Computed values

formula & system & theory & remark & ΔGr (T = 25 °C, pi = 1 bar for every gas) [eV] & ΔGr (T = 400 °C, pi = 1 bar for every gas) [eV] & ΔGr (T = 900 °C, pi = 1 bar for every gas) [eV] \\
\hline
amorphous MgSiO3 & reaction Mg-O + HCl → Mg-Cl + H-O of one molecule with one Mg-O bond, at one 1.92 Å bond picked as typical, with the attacked Mg bonded to 6 O, and the leaving O to 1 Si and 2 Mg at angles of 127° and 128° to the bond & r2SCAN+rVV10 & this method missed its lab check on reaction energies; a learned potential made the glass; other bonds change too; the search is unsure in glasses with a metal; the molecule falls apart with no barrier; includes a lasting rearrangement of the glass & 0.55 & 1.13 & 1.89 \\
silicon-rich hydrogenated amorphous silicon nitride (SiN:H) with 13% H (modelled as Si52N56H16) & reaction Si-Si + HCl → Si-Cl + H-Si of one molecule with one Si-Si bond, at one 2.44 Å bond picked as typical, with the attacked Si bonded to 3 N and 1 Si, and the leaving Si to 3 N and 1 Si at angles of 90°, 114° and 119° to the bond & r2SCAN+rVV10 & this method missed its lab check on reaction energies; the glass is a bond-switching model & 2.16 & 2.80 & 3.63 \\
amorphous TeO2 & reaction Te-O + HF → Te-F + H-O of one molecule with one Te-O bond, at one 1.89 Å bond picked for a low transition state, with the attacked Te bonded to 4 O, and the leaving O to 2 Te at an angle of 107° to the bond & r2SCAN+rVV10 & this method missed its lab check on reaction energies; a learned potential made the glass & -0.06 & 0.49 & 1.19 \\
amorphous In2O3 & reaction In-O + NH3 → In-NH2 + H-O of one molecule with one In-O bond, at one 2.24 Å bond picked as typical, with the attacked In bonded to 6 O, and the leaving O to 4 In at angles of 99°, 100° and 103° to the bond & r2SCAN+rVV10 & this method missed its lab check on reaction energies; a learned potential made the glass; other bonds change too; the search is unsure in glasses with a metal; the attacked bond doesn't fully break; includes a lasting rearrangement of the glass & 2.27 & 2.95 & 3.82 \\
a-SiOCN (11 at.% H, Si40O40N18C10H14 supercell) & reaction Si-C + HBr → Si-Br + H-C of one molecule with one Si-C bond, at one 1.84 Å bond picked as typical, with the attacked Si bonded to 1 O and 3 C, and the leaving C to 2 H and 2 Si at angles of 105°, 109° and 114° to the bond & r2SCAN+rVV10 & this method missed its lab check on reaction energies; the glass is a bond-switching model & 1.40 & 2.00 & 2.78 \\
La2Si2O7 (amorphous) & reaction Si-O + CH3OH → Si-OCH3 + H-O of one molecule with one Si-O bond, at one 1.64 Å bond picked as typical, with the attacked Si bonded to 4 O, and the leaving O to 1 Si and 2 La at angles of 95° and 118° to the bond & r2SCAN+rVV10 & this method missed its lab check on reaction energies; a learned potential made the glass; other bonds change too; the search is unsure in glasses with a metal; the molecule splits at another bond first & 2.47 & 3.26 & 4.26 \\
As2Se3 (amorphous) & reaction As-Se + HCl → As-Cl + H-Se of one molecule with one As-Se bond, at one 2.43 Å bond picked for a low transition state and for a low product, with the attacked As bonded to 3 Se, and the leaving Se to 2 As at an angle of 88° to the bond & r2SCAN+rVV10 & this method missed its lab check on reaction energies; a learned potential made the glass & 0.18 & 0.70 & 1.36 \\
OSG network (SiCOH) of composition Si22C22O33H66 with as many CH3 groups as silicon atoms & reaction Si-O + H2S → Si-SH + H-O of one molecule with one Si-O bond, at one 1.62 Å bond picked as typical, with the attacked Si bonded to 3 O and 1 C, and the leaving O to 2 Si at an angle of 148° to the bond & r2SCAN+rVV10 & this method missed its lab check on reaction energies; the glass is a bond-switching model & 1.41 & 2.01 & 2.76 \\